DFT results

With HSE06, we obtain for Ag2CdSiTeS3 [Cm] a calculated band gap of 1.51 eV. With r2SCAN+rVV10, we obtain for Li2BiTaO6 [R3] a volume of 10.9 Å³ per atom. With r2SCAN+rVV10, we obtain for NdCoSi [P4/nmm] a mean surface energy of the equilibrium shape of 1.17 J/m², a flatness of the equilibrium shape of 2.27, an elongation of the equilibrium shape of 1 and a formation energy of a 5 nm particle of -0.459 eV per atom. Calculations on ordered Ba0.5Ca0.5O2 [C2/m] with HSE06 yield a formation energy of -1.88 eV per atom. With r2SCAN with spin-orbit coupling, by independent particles and with the shift to G0W0's gap, at long wavelengths, we obtain for CaBi2MgCdI2Br10 [C2] (gap: G0W0, wavelength: 589, thickness: 500) a long-wave refractive index by independent particles with spin-orbit coupling of 2.06 and a long-wave birefringence by independent particles with spin-orbit coupling of 0.107. Calculations on YSnO2F [P4/nmm] with r2SCAN yield a volume of 15.2 Å³ per atom. Calculations on Li3MgNbO5 [P-1] with r2SCAN yield a volume of 9.2 Å³ per atom. Calculations on (H3O)8NiSn3Cl24·32H2O [P-1] with an optimally tuned hybrid (PBE-based) yield a tuned share of exact exchange at short range of 47.6 % and a spread of the Wannier function that it's tuned on of 1.38 Å². Calculations on HfNb3Mn4Fe2Si2 [Cm] with r2SCAN yield a largest atomic moment of 2.28 μB, a magnetisation of 0.01 T, a size of the spin polarisation at Fermi level of 2 % and a lead of parallel spins over the best other order of -28 meV per magnetic atom. Calculations on YPaO4 [I41/amd] with HSE06 yield a calculated least direct gap of 4.70 eV. With r2SCAN, we obtain for Ta4CrSi3 [I4/mcm] a formation energy of -0.56 eV per atom. With r2SCAN, we obtain for BaSr3Ga2Nb2O12 [P4/nmm] a density of 6.10 g/cm³ and a cohesive energy of 5.97 eV/atom. Experimentally, TeO2 (α, P41212) has an optical gap of 3.75 eV. With r2SCAN+rVV10, we obtain for TeO2 [P2/c] a calculated band gap of 2.95 eV. With r2SCAN, we obtain for a neutral Si vacancy defect (VSi) in SiC [P3m1] (under silicon-rich conditions) a formation energy of 4.96 eV. With r2SCAN, we obtain for Hf2In3B2 [P-6m2] a magnetic moment of 0.00 μB per atom. With r2SCAN+rVV10, we obtain for Na2BiSbSe4 [Imma] a formation energy of -0.79 eV per atom. With r2SCAN, we obtain for CrCo7As24 [R-3] (remark: the magnetic order is undecided) a magnetic moment of 0.09 μB per atom. With r2SCAN, we obtain for CoFe3N4 [P-43m] a formation energy of -0.06 eV per atom. Calculations on MgAl2SiN4 [Pmn21] with r2SCAN yield a calculated band gap of 4.89 eV. Calculations on TlCu12In6Al5S24 [P1] with r2SCANh yield a calculated band gap with spin-orbit coupling of 1.48 eV, a density of 4.41 g/cm³ and an energy above competing phases of 6 meV/atom. Calculations on Na2Ti2O5 [C2/m] with HSE06 yield a volume of 15.0 Å³ per atom. Calculations on the (100) face of RhNb2O6 [P42/mnm] with r2SCAN yield a surface energy of 1.06 J/m². Calculations on Mg2RuAl [P4mm] with r2SCAN yield a density of 4.29 g/cm³, an energy above competing phases of 87 meV/atom, a cohesive energy of 3.60 eV/atom and a states at Fermi level of 0.32 per eV per atom. Calculations on the (010) face of CaLaScHfO6 [P21] with r2SCAN yield a surface energy of 1.40 J/m².